DFT results

PBEsol predicts that H atoms dispersed at random in the lattice interstices of ScAl3 (Pm-3m) (12.0 for every 100 lattice sites, starting position chosen with an ML potential) (remark: the interstitials may not be on their most stable site) has an RMS atomic displacement from lattice sites of 0.09 Å, a largest principal strain against the perfect crystal at equal volume (in any cell, uncertain by up to 2 points) of 0.4 %, an average number of Al neighbors per interstitial atom of 3 and an average number of Sc neighbors per interstitial atom of 1. PBEsol predicts that disorder due to antisite defects in NbAl3 (I4/mmm) (tetragonal D022, degree of long-range order 0.50 on a scale from 0 for random to 1 for ordered) (remark: a cell changed shape, which a film might not allow) has an RMS atomic displacement from lattice sites of 0.11 Å and a largest principal strain against the perfect crystal at equal volume (in any cell, uncertain by up to 2 points) of 5.5 %. PBEsol gives randomly placed Si atoms on V sites in VSi2 (P6222) (5.8 per 100 lattice sites, or 17% of the V sites) an RMS atomic displacement from lattice sites of 0.15 Å and a largest principal strain against the perfect crystal at equal volume (in any cell, uncertain by up to 2 points) of 0.8 %. PBEsol gives randomly placed O atoms on N sites in ZrN (Fm-3m) (2.9 per 100 lattice sites, or 6% of the N sites) an RMS atomic displacement from lattice sites of 0.03 Å and a largest principal strain against the perfect crystal at equal volume (in any cell, uncertain by up to 2 points) of 0.3 %. PBEsol predicts that randomly distributed C vacancies in WC (P-6m2) (11.8 defects per 100 lattice sites, i.e. 24% of the C sublattice) has an RMS atomic displacement from lattice sites of 0.13 Å and a largest principal strain against the perfect crystal at equal volume (in any cell, uncertain by up to 2 points) of 2.1 %. PBEsol gives randomly placed Si vacancies in NiSi2 (Fm-3m) (2.9 per 100 lattice sites, or 4% of the Si sites) an RMS atomic displacement from lattice sites of 0.06 Å and a largest principal strain against the perfect crystal at equal volume (in any cell, uncertain by up to 2 points) of 0.4 %. PBEsol predicts that C randomly substituted for N in HfN (Fm-3m) (12.0 defects per 100 lattice sites, i.e. 24% of the N sublattice) has an RMS atomic displacement from lattice sites of 0.02 Å and a largest principal strain against the perfect crystal at equal volume (in any cell, uncertain by up to 2 points) of 0.2 %. PBEsol gives O atoms dispersed at random in the lattice interstices of AlRu (Pm-3m) (concentration of 6.1 per 100 host sites) an RMS atomic displacement from lattice sites of 0.13 Å, a largest principal strain against the perfect crystal at equal volume (in any cell, uncertain by up to 2 points) of 0.5 %, an average number of Al neighbors per interstitial atom of 2 and an average number of Ru neighbors per interstitial atom of 3.8. PBEsol predicts that H atoms dispersed at random in the lattice interstices of CoSi (P2_13) (concentration of 3.1 per 100 host sites) has an RMS atomic displacement from lattice sites of 0.03 Å, a largest principal strain against the perfect crystal at equal volume (in any cell, uncertain by up to 2 points) of 0.0 %, an average number of Co neighbors per interstitial atom of 3 and an average number of Si neighbors per interstitial atom of 1.2. PBEsol predicts that H randomly substituted for C in TaC (Fm-3m) (2.9 defects per 100 lattice sites, i.e. 6% of the C sublattice) has an RMS atomic displacement from lattice sites of 0.03 Å and a largest principal strain against the perfect crystal at equal volume (in any cell, uncertain by up to 2 points) of 0.1 %. PBEsol predicts that B atoms dispersed at random in the lattice interstices of Ti (P6_3/mmc) (concentration of 6.2 per 100 host sites) has an RMS atomic displacement from lattice sites of 0.20 Å, a largest principal strain against the perfect crystal at equal volume (in any cell, uncertain by up to 2 points) of 1.0 % and an average number of Ti neighbors per interstitial atom of 6.1. PBEsol predicts that randomly placed C atoms on Si sites in CoSi2 (Fm-3m) (12.1 per 100 lattice sites, or 18% of the Si sites) (remark: the lattice partly rebuilt itself on relaxing; not fully relaxed) has an RMS atomic displacement from lattice sites of 0.47 Å and a largest principal strain against the perfect crystal at equal volume (in any cell, uncertain by up to 2 points) of 2.5 %. PBEsol gives randomly placed Cl atoms on N sites in TaN (Fm-3m) (2.9 per 100 lattice sites, or 6% of the N sites) (remark: the perfect host distorts too; part may come from the host's own distortion) an RMS atomic displacement from lattice sites of 0.22 Å and a largest principal strain against the perfect crystal at equal volume (in any cell, uncertain by up to 2 points) of 1.1 %. PBEsol predicts that randomly distributed Ti vacancies in TiC (Fm-3m) (12.0 defects per 100 lattice sites, i.e. 24% of the Ti sublattice) (remark: many defects may have changed form on relaxing; some light atoms bonded to each other; not fully relaxed) has an RMS atomic displacement from lattice sites of 0.65 Å and a largest principal strain against the perfect crystal at equal volume (in any cell, uncertain by up to 2 points) of 1.7 %. PBEsol gives H atoms dispersed at random in the lattice interstices of MoSi2 (I4/mmm) (concentration of 3.2 per 100 host sites) an RMS atomic displacement from lattice sites of 0.04 Å, a largest principal strain against the perfect crystal at equal volume (in any cell, uncertain by up to 2 points) of 0.2 %, an average number of Si neighbors per interstitial atom of 2 and an average number of Mo neighbors per interstitial atom of 2. PBEsol gives H randomly substituted for N in TiN (Fm-3m) (2.9 defects per 100 lattice sites, i.e. 6% of the N sublattice) an RMS atomic displacement from lattice sites of 0.03 Å and a largest principal strain against the perfect crystal at equal volume (in any cell, uncertain by up to 2 points) of 0.2 %. PBEsol gives randomly placed Ca atoms on Si sites in CaSi2 (R-3m) (6.1 per 100 lattice sites, or 9% of the Si sites) (remark: the lattice partly rebuilt itself on relaxing; a cell changed shape, which a film might not allow) an RMS atomic displacement from lattice sites of 0.58 Å and a largest principal strain against the perfect crystal at equal volume (in any cell, uncertain by up to 2 points) of 3.5 %. PBEsol gives randomly placed F atoms on Ir sites in IrAl (Pm-3m) (2.8 per 100 lattice sites, or 6% of the Ir sites) (remark: many defects may have changed form on relaxing) an RMS atomic displacement from lattice sites of 0.14 Å and a largest principal strain against the perfect crystal at equal volume (in any cell, uncertain by up to 2 points) of 0.4 %. PBEsol predicts that B atoms dispersed at random in the lattice interstices of Ru (P6_3/mmc) (concentration of 6.2 per 100 host sites) has an RMS atomic displacement from lattice sites of 0.10 Å, a largest principal strain against the perfect crystal at equal volume (in any cell, uncertain by up to 2 points) of 0.2 % and an average number of Ru neighbors per interstitial atom of 6. PBEsol gives randomly distributed Mo vacancies in AlMo3 (Pm-3n) (12.0 defects per 100 lattice sites, i.e. 16% of the Mo sublattice) an RMS atomic displacement from lattice sites of 0.12 Å and a largest principal strain against the perfect crystal at equal volume (in any cell, uncertain by up to 2 points) of 0.7 %. PBEsol predicts that randomly distributed Al vacancies in Al3Ru2 (I4/mmm) (6.0 defects per 100 lattice sites, i.e. 10% of the Al sublattice) has an RMS atomic displacement from lattice sites of 0.13 Å and a largest principal strain against the perfect crystal at equal volume (in any cell, uncertain by up to 2 points) of 0.5 %. PBEsol predicts that H atoms dispersed at random in the lattice interstices of TiSi2 (Fddd) (concentration of 2.9 per 100 host sites) has an RMS atomic displacement from lattice sites of 0.04 Å, a largest principal strain against the perfect crystal at equal volume (in any cell, uncertain by up to 2 points) of 0.2 %, an average number of Si neighbors per interstitial atom of 2 and an average number of Ti neighbors per interstitial atom of 2. PBEsol predicts that randomly distributed N vacancies in Ta2N (P-3m1) (6.1 defects per 100 lattice sites, i.e. 18% of the N sublattice) (remark: a cell changed shape, which a film might not allow) has an RMS atomic displacement from lattice sites of 0.11 Å and a largest principal strain against the perfect crystal at equal volume (in any cell, uncertain by up to 2 points) of 4.2 %. PBEsol gives randomly placed Si atoms on Ni sites in Ni3Si (Pm-3m) (5.8 per 100 lattice sites, or 8% of the Ni sites) an RMS atomic displacement from lattice sites of 0.12 Å and a largest principal strain against the perfect crystal at equal volume (in any cell, uncertain by up to 2 points) of 0.7 %. PBEsol gives C atoms dispersed at random in the lattice interstices of AlRh (Pm-3m) (concentration of 11.8 per 100 host sites) (remark: a cell changed shape, which a film might not allow; not fully relaxed) an RMS atomic displacement from lattice sites of 0.26 Å, a largest principal strain against the perfect crystal at equal volume (in any cell, uncertain by up to 2 points) of 8.6 %, an average number of Al neighbors per interstitial atom of 2.6 and an average number of Rh neighbors per interstitial atom of 3.4. PBEsol gives randomly distributed Ni vacancies in Al3Ni2 (P-3m1) (3.0 defects per 100 lattice sites, i.e. 8% of the Ni sublattice) an RMS atomic displacement from lattice sites of 0.04 Å and a largest principal strain against the perfect crystal at equal volume (in any cell, uncertain by up to 2 points) of 0.2 %. PBEsol gives randomly distributed Al vacancies in VAl3 (I4/mmm) (D022 structure, 6.2 per 100 lattice sites, or 8% of the Al sites, begun with parallel moments) (remark: a cell changed shape, which a film might not allow) an RMS atomic displacement from lattice sites of 0.12 Å and a largest principal strain against the perfect crystal at equal volume (in any cell, uncertain by up to 2 points) of 3.1 %. PBEsol predicts that randomly distributed Al vacancies in Al2Cu (I4/mcm) (2.9 defects per 100 lattice sites, i.e. 4% of the Al sublattice) has an RMS atomic displacement from lattice sites of 0.05 Å and a largest principal strain against the perfect crystal at equal volume (in any cell, uncertain by up to 2 points) of 1.2 %. PBEsol gives disorder due to antisite defects in CaAl2 (Fd-3m) (chemical long-range order 0.76 on a scale from 0 for random to 1 for ordered) an RMS atomic displacement from lattice sites of 0.30 Å and a largest principal strain against the perfect crystal at equal volume (in any cell, uncertain by up to 2 points) of 1.2 %. PBEsol gives O atoms dispersed at random in the lattice interstices of WSi2 (I4/mmm) (concentration of 5.8 per 100 host sites) an RMS atomic displacement from lattice sites of 0.14 Å, a largest principal strain against the perfect crystal at equal volume (in any cell, uncertain by up to 2 points) of 1.5 %, an average number of Si neighbors per interstitial atom of 2.1 and an average number of W neighbors per interstitial atom of 2. PBEsol gives H atoms dispersed at random in the lattice interstices of W (Im-3m) (concentration of 12.0 per 100 host sites) an RMS atomic displacement from lattice sites of 0.06 Å, a largest principal strain against the perfect crystal at equal volume (in any cell, uncertain by up to 2 points) of 0.1 % and an average number of W neighbors per interstitial atom of 4. PBEsol gives randomly placed N vacancies in Mo2N (I41/amd) (12.0 per 100 lattice sites, or 36% of the N sites) (remark: the perfect host distorts too; even the perfect host changes shape in PBEsol, so it may not keep this structure; a cell changed shape, which a film might not allow) an RMS atomic displacement from lattice sites of 0.11 Å and a largest principal strain against the perfect crystal at equal volume (in any cell, uncertain by up to 2 points) of 3.5 %.